Computed values

α-quartz SiO2(0001) with 9.7 F per nm², after replacing 2.8 O per nm² by 2 F each, reaction O(surface) + 2 HF(g) → 2 F(surface) + H2O(g), 1.44 nm² cell by r²SCAN+rVV10 (remark: not checked against measurements) → mean energy of reaction for building up this coverage from zero -0.83 eV, mean ΔE_rxn from 2.1 nm⁻² up to this coverage -0.87 eV
P atom inserted into amorphous Ni₆₀Nb₄₀, geometry-optimized from the largest cavities, site average by r2SCAN (remark: not checked against measurements; a learned potential made the glass) → E_sol vs. bulk P -1.75 eV, saddle-point energy of the lowest-barrier hop relative to bulk P -0.65 eV
isolated Ni(ads) on biaxially strained Ta(110) (ε = −3%, compressive) by RPBE (remark: not checked against measurements) → minimum activation energy for surface diffusion by hopping 0.443 eV
tantalum hemicarbide (P3̄m1), Ti impurity, element-rich limits at μi = μi(pure element) or where a vacancy formation energy reaches zero, other compounds neglected by r2SCAN (remark: this method missed its lab check) → activation energy for Ta-vacancy-mediated diffusion at equilibrium under Ta-rich conditions, referenced to the most stable site 8.75 eV, equilibrium activation energy for diffusion by the Ta vacancy mechanism, relative to its most stable site (C-rich limit) 7.65 eV
attack of HF(aq) that breaks the Si–N bond of SiF₃-N(SiH₃)₂ (a cluster representing silicon nitride), with 2 extra explicit water molecules and 1 M etchant, via an associative route by ωB97M-V/SMD//B3LYP-D4 (remark: this method missed its lab check) → E_elec(RC) rel. to isolated reactants -25.8 kJ mol⁻¹, relative electronic energy of TS1 (Si–F formation and H transfer, separated reactants set to zero) -23.1 kJ mol⁻¹, ΔEel (separated reactants → INT1 adduct) -56.8 kJ mol⁻¹, Eel(TS2, 2 H transfers) − Eel(separated reactants) -32.4 kJ mol⁻¹, electronic energy of the second intermediate (adduct) relative to the isolated reactants -60.7 kJ mol⁻¹, ΔEel(TS3, Si–O formation) vs. separated reactants -53.8 kJ mol⁻¹
platinum dialuminide (Fm3̄m), CaF2-type, under pure shear stress on (111) along [11̄0] by r2SCAN (remark: past the first instability in r2SCAN) → true (Cauchy) shear stress when sheared by 10.5% 3.15 GPa, true (Cauchy) shear stress when sheared by 11.4% 3.23 GPa, true (Cauchy) shear stress when sheared by 12.2% 3.21 GPa, true (Cauchy) shear stress when sheared by 14% 2.83 GPa
Mg at the Σ3 (112)[1-10] symmetric tilt grain boundary in fcc Rh, substituting for Rh, 1.41 solute atoms per nm² by r2SCAN → minimum Mg-Rh internuclear distance 2.64 Å, Bader charge of the Mg solute 1.61 e, normal expansion relative to the clean grain boundary 0.03 Å
germanium dangling bond with two Ge neighbors and one O neighbor, near the interface between Ge(001) and SiO₂, 0.6 Å into the Ge from interface 1, total charge +1, reaction: Ge-H → bare Ge + H in a nearby bond by r2SCAN (remark: one path at one site in one model; a carrier stays in the bands, so the reacting atoms have another charge; not checked against measurements) → forward reaction barrier 1.79 eV, energy of the transition state relative to the final state 0.56 eV, EFS − EIS 1.23 eV
amorphous indium gallium oxide with an atomic In:Ga ratio of 1:5, Ga atom (bonded to 4 O; to 5 O without the defect; 3.69 Å from the defect) at an O vacancy (charge +2; the missing O was bonded to 1 In and 2 Ga; nearest metals Ga at 2.5 Å, In at 2.7 Å, In at 3.4 Å, Ga at 3.6 Å and Ga at 3.7 Å) by LAK on r²SCAN geometries (remark: such values missed their lab check; a learned potential made the glass; includes a lasting rearrangement of the glass) → gallium-71 quadrupolar coupling C_Q -26.5 MHz
wurtzite-phase Al₀.₈₆Sc₀.₁₄N (0001) layer between two grounded Ti (0001) contacts, 8 cation layers thick, ordered alloy with zigzag minority-cation chains, hcp Ti strained to match the film, single domain by spin-polarized r²SCAN+rVV10 on geometries relaxed without spin (remark: the same calculation in r2SCAN+rVV10 missed its lab check; an interface reacted; includes any change in the interface's bonding) → n-type SBH difference between polarization states (away from minus toward the electrode) -1.13 eV
amorphous gallium zinc oxide with an atomic Ga:Zn ratio of 5:1, Ga atom (neighbours O at 1.81, 1.82, 1.84 and 1.92 Å; nearest metal Ga at 2.95 Å; 2.69 Å from the defect) at an O vacancy with two H 3.8 and 4.0 Å away (charge +1; as unbonded H and H on metal; the missing O was bonded to 3 Ga; the metals nearest to the vacant site are Ga at 1.7 Å, Ga at 2.1 Å, Ga at 2.5 Å, Ga at 3.0 Å and Ga at 3.4 Å) by HSE06 on r²SCAN geometries (remark: a learned potential made the glass; this form is never the stable one in HSE06) → Ns↑ − Ns↓ in the atom's PAW sphere -0.002 electrons, l = 1 projected spin population in the atom's PAW augmentation sphere -0.003 electrons, spin-up minus spin-down d occupation in the atom's PAW sphere -0.001 electrons
diffusion of Ga through the fcc Ir lattice by RPBE (remark: the same calculation in r2SCAN missed its lab check) → ΔE_sub of Ga relative to the most stable Ga state there 0.00 eV, substitutional gallium–iridium vacancy pair energy relative to the most stable gallium state there 1.43 eV
silicon carbodiimide nitride (Aea2), Rh_Si center by HSE06 → E_ZPL (hole capture, initial charge -2) 3.69 eV, reorganization energy for hole capture by the q = -2 defect 0.92 eV, luminescence band maximum for radiative capture of a hole by the defect with charge -2 2.77 eV, free-to-bound emission linewidth at 300 K (hole capture in charge state -2) 0.70 eV
Co(tmeda)(CH3)Cl adsorbed on Co(0001), tmeda: tetramethylethylenediamine by r²SCAN+rVV10//rev-vdW-DF2 (remark: the same calculation in rev-vdW-DF2 missed its lab check; some starts fell apart, so it may be short-lived) → energy of formation from Co(s), CH₄(g), NH₃(g), HCl(g) and H₂(g) 4.34 eV
amorphous In-Zn oxide (In:Zn = 2:1), O atom (bonded to 1 In and 3 Zn; 3.24 Å from the defect) at an O vacancy with one H 2.8 Å away (charge -1; as H on metal; the missing O was bonded to 3 In; the metals nearest to the vacant site are In at 1.4 Å, Zn at 2.0 Å, Zn at 2.4 Å, In at 2.5 Å and Zn at 3.2 Å) by r2SCAN (remark: such values missed their lab check; a learned potential made the glass; the structure isn't a minimum in HSE06; it may ionize in a larger cell; metals trap two of the electrons, and in HSE06 such forms are almost never as stable as charge +1) → nuclear quadrupole coupling constant C_Q of ¹⁷O -3.32 MHz, asymmetry parameter of the nuclear quadrupole interaction 0.55
SiO2 on 4H-SiC(11-20), Si atom (bonded to 1 O at 1.82 Å and 3 C at 1.85 to 1.86 Å; 1.9 Å from the defect's centre; 2.3 Å into the 4H-SiC from the interface) at a C vacancy (charge 0; 2.2 Å into the 4H-SiC from the interface) in a stack by r²SCAN ΔSCF on HSE06 geometries (remark: atoms' shifts narrowly missed their lab check; one small model of the interface; atoms move off their sites; the frozen core made Si's shifts 12% too large in test molecules) → Si 2p BE shift vs. the same atom without the defect 1.08 eV